Computed values

tetragonal Ag4Se3 (space group I4_1/amd, no. 141)
functional: HSE06
volume: 28.5 Å³ per atom

triclinic VYS4 (space group P-1, no. 2), pressurized to 1 GPa
functional: LDA
volume: 21.4 Å³ per atom